Calculated properties

Q: What does PBEsol ΔSCF on r2SCAN+rVV10 geometries give for a surface Cu atom (bonded to 8 Cu, and to C and Co of the adsorbate; level with the adsorbate-free surface's top heavy atom) beside the adsorbed product of the step CoCp(CO)2 → Co(C5H5)(CO)* + CO* on clean Cu(100) (coverage 0.99 per nm²) (remark: its lab check passed, but had no case like this; the product may have lower forms)?
A: The BE(Cu 2p3/2) relative to the Fermi edge with single-line experimental calibration is 932.91 eV and the ΔEB(Cu 2p3/2) relative to the substrate line is 0.10 eV.